Calculations on Sc₃InO [Pm3̄m, #221] with DFT-r2SCAN yield a mass per unit volume of 5.06 g/cm³, a ΔE vs. competing phases of -25 meV atom⁻¹, a cohesion energy of 5.08 eV per atom and a density of states at the Fermi level of 0.65 per eV per atom.